Calculated properties

formula & symmetry & method & bulk modulus [GPa] & lab value \\
\hline
zinc-blende ZnS & - & PET-OMAD-S+D3(BJ) (machine-learned potential) & 81 & bulk modulus 78 GPa (cubic, 293 K, polycrystal average from single-crystal data) \\
Nb$_6$CN$_2$ & P312 & PET-MAD-S 1.6 (machine-learned potential) & 217 & - \\
Ta$_3$Nb & Fm$\bar{3}$m & PET-MAD-S 1.6 (machine-learned potential) & 127 & - \\
antifluorite Mg2Ge & Fm-3m & GGA-PBE & 50 & bulk modulus 54.6 GPa (Voigt average from measured stiffnesses) \\
In$_4$As$_3$Sb & P$\bar{4}$3m & DFT-LDA & 56 & - \\
Fe$_2$CoNi & I4/mmm & SevenNet-l3i5 (machine-learned potential) & 189 & - \\
ZrInN2 & P4/mmm & PET-MAD-S 1.6 (machine-learned potential) & 207 & - \\
Cd$_4$Zn$_2$Te$_5$S & P1 & Stillinger-Weber (force field) & 51 & - \\
SnSi$_3$O$_8$ & C2 & GGA-PBEsol & 11 & - \\
Co$_2$AlFe & P4/mmm & GGA-PBE & 186 & - \\
In$_3$PAsSb & Imm2 & PET-MAD-S 1.6 (machine-learned potential) & 54 & - \\
Sc$_2$Ge$_2$Se$_5$ & P$\bar{3}$m1 & DFT-LDA & 45 & - \\
TiPtSe$_4$ & P$\bar{3}$m1 & PBE+D3(BJ) & 53 & - \\
MgSn$_2$PbO$_4$ & I4mm & SevenNet-l3i5+D3(BJ) (machine-learned potential) & 33 & - \\
Y$_2$PN & P4/mmm & DFT-LDA & 120 & - \\
In$_4$GaBP$_3$As$_3$ & Cm & PET-MAD-S 1.6 (machine-learned potential) & 69 & - \\
Ti5VC6 & C2/m & GGA-PBEsol & 276 & - \\
CsKSiF$_6$ & F$\bar{4}$3m & GGA-PBEsol & 20 & - \\
WMoS$_2$Te$_2$ & Cm & PET-MAD-S 1.6+D3(BJ) (machine-learned potential) & 52 & - \\
EuAlGa$_3$ & I4mm & PET-OMat-S (machine-learned potential) & 56 & - \\
RhCo$_2$ & Immm & MACE-MPA-0 (machine-learned potential) & 208 & - \\
AgCu2Al3 & C2 & EAM (force field) & 118 & - \\
Al$_5$AsSb$_4$ & R3m & PET-OMat-S (machine-learned potential) & 51 & - \\
InGaScAl$_3$N$_6$ & Cm & PET-OMat-S (machine-learned potential) & 161 & - \\